With r2SCAN, we obtain for orthorhombic Y2CoCu (Amm2) an electric field gradient (EFG) Vzz at cobalt nuclei of 3.94 ×10²¹ V/m², a ηQ(Co) of 0.84, a magnitude of the Co quadrupole coupling constant of 40.0 MHz, a highest nuclear quadrupole resonance frequency of cobalt of 7.92 MHz, an electric field gradient (EFG) Vzz at copper nuclei of -6.35 ×10²¹ V/m² and a ηQ(Cu) of 0.23.
With r2SCAN, we obtain for (H3O)2KAlF6 (Pa-3) an electric field gradient (EFG) Vzz at hydrogen nuclei of 1.98 ×10²¹ V/m², a ηQ(H) of 0.18, a magnitude of the H quadrupole coupling constant of 0.137 MHz, a highest nuclear quadrupole resonance frequency of hydrogen of 0.109 MHz, an electric field gradient (EFG) Vzz at fluorine nuclei of 6.22 ×10²¹ V/m² and a ηQ(F) of 0.82.
With r2SCAN+U, we obtain for MgFeTiO4 (P41) an electric field gradient (EFG) Vzz at magnesium nuclei of 0.40 ×10²¹ V/m², a ηQ(Mg) of 0.25, a magnitude of the Mg quadrupole coupling constant of 1.92 MHz, a highest nuclear quadrupole resonance frequency of magnesium of 0.568 MHz, an electric field gradient (EFG) Vzz at iron nuclei of 14.8 ×10²¹ V/m² and a ηQ(Fe) of 0.20.
Calculations on cubic Ti6Sn2C (Fm-3m) with r2SCAN yield an electric field gradient (EFG) Vzz at titanium nuclei of -9.22 ×10²¹ V/m², a ηQ(Ti) of 0.00, a magnitude of the Ti quadrupole coupling constant of 55.1 MHz, a highest nuclear quadrupole resonance frequency of titanium of 11.8 MHz, an electric field gradient (EFG) Vzz at tin nuclei of 0.00 ×10²¹ V/m² and an electric field gradient (EFG) Vzz at carbon nuclei of 0.00 ×10²¹ V/m².
With r2SCAN, we obtain for orthorhombic Ni5PdGa2 (Pbam) an electric field gradient (EFG) Vzz at palladium nuclei of -7.23 ×10²¹ V/m², a ηQ(Pd) of 0.22, a magnitude of the Pd quadrupole coupling constant of 115 MHz, a highest nuclear quadrupole resonance frequency of palladium of 34.3 MHz, an electric field gradient (EFG) Vzz at gallium nuclei of 0.68 ×10²¹ V/m² and a ηQ(Ga) of 0.79.
Calculations on monoclinic Ca2Pd3Al9 (C2/c) with r2SCAN yield an electric field gradient (EFG) Vzz at calcium nuclei of -0.13 ×10²¹ V/m², a ηQ(Ca) of 0.89, a magnitude of the Ca quadrupole coupling constant of 0.123 MHz and a highest nuclear quadrupole resonance frequency of calcium of 0.024 MHz.
With r2SCAN+U, we obtain for Bi2CoO6 (P42/mnm) an electric field gradient (EFG) Vzz at bismuth nuclei of 13.5 ×10²¹ V/m², a ηQ(Bi) of 0.86, a magnitude of the Bi quadrupole coupling constant of 138 MHz, a highest nuclear quadrupole resonance frequency of bismuth of 21.6 MHz, an electric field gradient (EFG) Vzz at cobalt nuclei of -11.2 ×10²¹ V/m² and a ηQ(Co) of 0.12.
Calculations on orthorhombic Ba4PdIn3 (Pmm2) with r2SCAN yield an electric field gradient (EFG) Vzz at palladium nuclei of -7.67 ×10²¹ V/m², a ηQ(Pd) of 0.16, a magnitude of the Pd quadrupole coupling constant of 122 MHz and a highest nuclear quadrupole resonance frequency of palladium of 36.5 MHz.
With r2SCAN, we obtain for monoclinic Ca2Ir2Si2B (C2/m) an electric field gradient (EFG) Vzz at calcium nuclei of -0.77 ×10²¹ V/m², a ηQ(Ca) of 0.57, a magnitude of the Ca quadrupole coupling constant of 0.761 MHz, a highest nuclear quadrupole resonance frequency of calcium of 0.158 MHz, an electric field gradient (EFG) Vzz at silicon nuclei of 3.31 ×10²¹ V/m² and a ηQ(Si) of 0.73.
Calculations on monoclinic Na2BeSiO4 (P21/c) with r2SCAN yield an electric field gradient (EFG) Vzz at beryllium nuclei of 0.27 ×10²¹ V/m², a ηQ(Be) of 0.86, a magnitude of the Be quadrupole coupling constant of 0.349 MHz, a highest nuclear quadrupole resonance frequency of beryllium of 0.195 MHz, an electric field gradient (EFG) Vzz at silicon nuclei of -1.93 ×10²¹ V/m² and a ηQ(Si) of 0.44.
With r2SCAN, we obtain for rhombohedral Sc2InS (R3m) an electric field gradient (EFG) Vzz at indium nuclei of -25.4 ×10²¹ V/m², a ηQ(In) of 0.00, a magnitude of the In quadrupole coupling constant of 475 MHz, a highest nuclear quadrupole resonance frequency of indium of 79.1 MHz, an electric field gradient (EFG) Vzz at sulfur nuclei of 0.53 ×10²¹ V/m² and a ηQ(S) of 0.00.
With r2SCAN+rVV10, we obtain for monoclinic Ge3AsTe6 (P21/m) an electric field gradient (EFG) Vzz at arsenic nuclei of -6.23 ×10²¹ V/m², a ηQ(As) of 0.35, a magnitude of the As quadrupole coupling constant of 46.9 MHz and a highest nuclear quadrupole resonance frequency of arsenic of 23.9 MHz.
With r2SCAN, we obtain for monoclinic La2B3C2 (P2/m) an electric field gradient (EFG) Vzz at lanthanum nuclei of 15.5 ×10²¹ V/m², a ηQ(La) of 0.07, a magnitude of the La quadrupole coupling constant of 77.1 MHz, a highest nuclear quadrupole resonance frequency of lanthanum of 16.5 MHz, an electric field gradient (EFG) Vzz at carbon nuclei of -1.71 ×10²¹ V/m² and a ηQ(C) of 0.18.
With r2SCAN, we obtain for Zr2TiPd4Sb4 (I-42m) an electric field gradient (EFG) Vzz at zirconium nuclei of -1.45 ×10²¹ V/m², a ηQ(Zr) of 0.00, a magnitude of the Zr quadrupole coupling constant of 6.15 MHz, a highest nuclear quadrupole resonance frequency of zirconium of 1.85 MHz, an electric field gradient (EFG) Vzz at titanium nuclei of -0.65 ×10²¹ V/m² and a ηQ(Ti) of 0.00.
With r2SCAN+rVV10, we obtain for monoclinic C2H8Cl3MnN (P21/c) an electric field gradient (EFG) Vzz at nitrogen nuclei of 1.51 ×10²¹ V/m², a ηQ(N) of 0.94, a magnitude of the N quadrupole coupling constant of 0.744 MHz, a highest nuclear quadrupole resonance frequency of nitrogen of 0.734 MHz, an electric field gradient (EFG) Vzz at manganese nuclei of 1.60 ×10²¹ V/m² and a ηQ(Mn) of 0.89.
Calculations on orthorhombic TiTa14W (Cmmm) with r2SCAN yield an electric field gradient (EFG) Vzz at titanium nuclei of -0.44 ×10²¹ V/m², a ηQ(Ti) of 0.05, a magnitude of the Ti quadrupole coupling constant of 2.61 MHz and a highest nuclear quadrupole resonance frequency of titanium of 0.558 MHz.